First-principles data

| compound | case | method | remark | result |
|---|---|---|---|---|
| Si(100)-(2×1), with one Cl on each dimer atom | etch step (*Si)2(*SiCl)SiCl + HCl(g) → (*Si)(*SiCl)SiCl2 + *SiH (HCl breaking the Si-Si back bond), 1.18 nm² cell | r2SCAN+rVV10 | not checked against measurements | adsorption energy E_ads prior to reaction, with negative values for exothermic adsorption -0.16 eV; energy of reaction, separated reactants to product 0.13 eV |
| α-cristobalite SiO2(101) with 4.9 single silanols per nm² | reaction O-SiH2(NHtBu)* + H → O-SiH2* + tBuNH2 (ligand's removal by a hydrogen atom; following O-H* + SiH2(NHtBu)2 → O-SiH2(NHtBu)* + tBuNH2; the grafted Si is bonded to one O of the surface), 1.63 nm² cell | r2SCAN+rVV10 | not checked against measurements | E_ads of the unreacted molecule (negative = bound) -0.09 eV; reaction energy after desorption of the gaseous product, relative to the separated reactants 0.52 eV; overall reaction energy at the best site found, separated reactants to separated products 0.45 eV |
| Si0.5Ge0.5(100)-(2×1) with one H per dimer atom | etch step (*Ge)2SiF2 + HF(g) → (*Ge)SiF3 + *GeH (HF breaking the Si-Ge back bond; once the site has reacted with 1 HF), site with one Si atom initially bonded to two F (1.60, 1.60 Å) and two Ge (2.37, 2.37 Å), 1.22 nm² surface cell | HSE06-D3(BJ)//r2SCAN+rVV10 | not checked against measurements; one random arrangement of the alloy | adsorption energy E_ads prior to reaction, with negative values for exothermic adsorption -0.24 eV; energy of reaction, separated reactants to product -0.93 eV |
| clean Ge(100) surface in the p(2×2) buckled-dimer reconstruction | etch step CF4(g) → CF3 (on 1 Ge) + F (on 1 Ge) (CF4 breaking its C-F bond), A = 1.28 nm² per surface cell | RPBE//r2SCAN+rVV10 | not checked against measurements | adsorption energy E_ads prior to reaction, with negative values for exothermic adsorption 0.19 eV; energy of reaction, separated reactants to product -0.87 eV |
| β-Si3N4(10-10) with surface group densities of 4.5 nm⁻² for NH2 and 4.5 nm⁻² for NH | etch step (*N)3Si(NH2) + HF(g) → (*N)2SiF(NH2) + *NH (HF breaking the Si-N back bond, with a neighbouring group of the surface as the proton's relay), 1.32 nm² slab model | RPBE//r2SCAN+rVV10 | not checked against measurements | adsorption energy ΔE_ads of the unreacted species (more negative = more strongly bound) -0.51 eV; relative energy of the product (separated reactants = 0) -0.07 eV; reaction energy E_rxn of product formation at the best site located, referenced to infinitely separated reactants -0.45 eV |
| a-Al2O3 surface, no adsorbates | etch step HF(g) → F (on 1 Al) + H (on 1 O) (HF splitting its H-F bond, starting over Al and O), A = 1.11 nm² per surface cell | HSE06-D3(BJ)//r2SCAN+rVV10 | not checked against measurements; one patch of a glass that a learned potential made | adsorption energy E_ads prior to reaction, with negative values for exothermic adsorption -0.84 eV; energy of reaction, separated reactants to product -2.52 eV |